Simulation summary

crystal & system & method & remark & ⁵³Cr quadrupole coupling constant [MHz] \\
\hline
rutile SnO$_{2}$ & Cr$_{Sn}$, charge 0, spin 1, about D2h symmetry, nucleus: Cr with 6 O at 1.93 to 1.96 Å, part of the defect and with the most spin & PBEsol on HSE06 geometries & not checked against measurements & 31.3 \\